DFT results

According to DFT (PBEsol), the (11$\bar{2}$0) facet of ordered Zr$_{2}$CTe$_{0.5}$Se$_{0.5}$ (space group P$\bar{6}$m2) (8.7 Å thick film) has a computed band-gap energy of 0.00 eV.